Simulation summary

| Formula | Symmetry | Theory | Average manganese spin moment with its induced spin polarisation included [Bohr magnetons] |
|---|---|---|---|
| Tl₂Mn₂O₇ | Fd-3m | r²SCAN+U | 3 |
| ZnMnSnF6 | P-31c | r²SCAN+U | 5 |